First-principles data

Formula, Symmetry, Case, Functional, Remark, Result, measured
BiSnSbTe4, -, "neutral Bi antisite on the Sn site in a sheet, supercell size: 28 atoms", DFT (PBE), -, work function 4.17 eV, -
triclinic ordered HfS0.25Se1.75, "P1, triclinic", "Sb on the Se site (site 5 of 7), 1 out of 14", PBE+D3(BJ), doubtful, net spin moment of the cell 0.446 μB; largest spin moment on one atom 0.092 μB, -
(100) orthorhombic NiPtSi2 surface, "Pmn21, orthorhombic", 3.5-Å-thick slab, DFT (PBE), -, density of states within about 0.2 eV of the Fermi level 0.630 states/eV per atom, -
hcp zinc metal, -, -, DFT (PBEsol), -, "density of states within about 0.4 eV of the Fermi level 0.207 states/eV per atom; Drude plasma energy (mean over directions) 9.260 eV; Drude plasma energy (in the basal plane) 8.616 eV; Drude plasma energy (along c) 10.43 eV; resistivity times mean free path, ρλ (mean over directions) 9.140 10⁻¹⁶ Ω m²; resistivity times mean free path, ρλ (in the basal plane) 10.19 10⁻¹⁶ Ω m²", "plasma energy = 10 eV, plasma energy = 10.01 eV"
Sn4S7Se, R3m, -, DFT (PBE), -, lattice constant a 7.533 Å; lattice constant c 18.23 Å, -
trigonal Si6Sn3Ge2C, "P3, trigonal", -, DFT (PBE), doubtful: it includes the strain energy of another functional's geometry, energy of mixing from Si2SnGe and Si2SnC in the P31m structure 31.10 meV/atom, -
monoclinic ordered Sn0.5Ge0.25Si0.25O2, "C2/m, monoclinic", "Sb on the Sn site, 1 out of 6", MACE-MPA-0 (machine-learned potential), -, substitution energy 0.98 eV, -
ordered In0.5Ga0.5S0.5Se0.5, -, 2D sheet, DFT (r2SCAN), -, mean in-plane Young's modulus of the sheet 66.95 N/m, -